r²SCAN+rVV10 gives one Na atom on free-standing monolayer 1H-WSe2 with a vacancy of one W and three of its Se neighbours (cut from the upper face) (where it lands from above) (remark: this method missed its lab check) a height above the mid-plane of the sheet of 2.51 Å.
DFT (r2SCAN) predicts that Ni_Si–V_Si defect complex in Ni3Si (Pm-3m, #221) (remark: this method missed its lab check on diffusion in compounds; uses lower magnetic states in which it wasn't relaxed) has a migration energy of 2.05 eV, a Q (formation plus migration), stoichiometric crystal at 300 °C of 5.00 eV and a diffusion barrier with the lowest metastable state along the pathway as the energy zero of 1.95 eV.